Computed values

| Crystal | Symmetry | System | Theory | Remark | Energy of formation [eV] |
|---|---|---|---|---|---|
| Ag5Hg4P8Cl5 | C2/m | neutral P vacancy (next to 1 Ag, 2 Hg and 1 P), 44-atom cell, from the pure elements | r2SCAN+D3(BJ) | doubtful: it includes the strain energy of another functional's geometry | 2.69 |
| Ir₂MgO₆ | No. 136 | neutral Mg vacancy (V_Mg), supercell size: 36 atoms, reference: pure elements | r²SCAN | doubtful | 7.39 |
| Pt₂BaAs₂ | No. 139 | neutral As-on-Pt antisite defect (As_Pt) (4-fold site), supercell size: 30 atoms, reference: pure elements | GGA-PBEsol | - | 0.41 |
| ScSr₂SbO₆ | No. 12 | neutral O vacancy (V_O) (4-fold site), supercell size: 30 atoms, reference: pure elements | r2SCAN+rVV10 | - | 4.66 |
| WNbTaSi₆ | No. 42 | neutral Ta-on-Si antisite defect (Ta_Si) (next to 1 Nb, 5 Si, 1 Ta and 3 W), supercell size: 27 atoms, reference: pure elements | r2SCAN+SOC | doubtful: it includes the strain energy of another functional's geometry | 1.84 |
| CaSrBa₂ | No. 216 | neutral Ba-on-Ca antisite defect (Ba_Ca), supercell size: 32 atoms, reference: pure elements | r2SCAN+SOC | - | 0.10 |
| Si₅C | No. 164 | neutral Si vacancy (V_Si) (site 2 of 5), Si-rich limit, 36-atom supercell | GGA-PBEsol | - | 1.47 |
| Zr₆HfN₇ | No. 12 | neutral N vacancy (V_N) (site 2 of 4), supercell size: 28 atoms, reference: pure elements | r²SCAN | - | 3.57 |
| Ti4MoSi3 | Cmmm | neutral Ti vacancy, 32-atom cell, from the pure elements | HSE06 | doubtful: it includes the strain energy of another functional's geometry | 1.76 |
| Ga5AlSb6 | Pmm2 | neutral H interstitial, 24-atom cell, from the pure elements | r²SCAN | - | 1.58 |
| Zn₂CdMgTe₄ | No. 82 | neutral Cd-on-Zn antisite defect (Cd_Zn) (site 1 of 2), supercell size: 40 atoms, reference: pure elements | r2SCAN+rVV10 | - | 0.06 |
| TiHf₆N₇ | No. 148 | neutral Hf vacancy (V_Hf), supercell size: 28 atoms, reference: pure elements | PET-MAD-S 1.6 (machine-learned potential) | - | 1.66 |
| Sc3Ti2TaN6 | C2/m | neutral Sc-on-Ti antisite, 36-atom cell, from the pure elements | GGA-PBEsol | - | -0.36 |
| Ir₄TiLa₂P₃ | No. 115 | neutral Ti-on-Ir antisite defect (Ti_Ir) (site 3 of 3), supercell size: 30 atoms, reference: pure elements | SevenNet-0 (machine-learned potential) | - | 1.49 |
| AlGa₃Pt₂Sc₂ | No. 8 | neutral Sc-on-Pt antisite defect (Sc_Pt) (next to 1 Al, 5 Ga and 3 Sc), supercell size: 32 atoms, reference: pure elements | optB88-vdW | doubtful: it includes the strain energy of another functional's geometry | 3.40 |
| Al₂Ga₂YLa | No. 164 | neutral Al vacancy (V_Al), supercell size: 24 atoms, reference: pure elements | LDA | doubtful: it includes the strain energy of another functional's geometry | 1.96 |